Calculated properties

With HSE06 on r2SCAN geometries, we obtain for an In atom (bonded to 6 O; 3.75 Å from the defect) at interstitial H (charge -1; as H on metal; nearest metals In at 1.8 Å, In at 2.3 Å, Ga at 3.2 Å, Zn at 3.5 Å and Ga at 3.5 Å) in amorphous InGaZnO4 of low density (5.53 g/cm³) (remark: such values missed their lab check, which had only other elements; a learned potential made the glass; usually not the lowest form at this charge; the sign means little, as η is near 1) a C_Q(¹¹⁵In) of 222 MHz.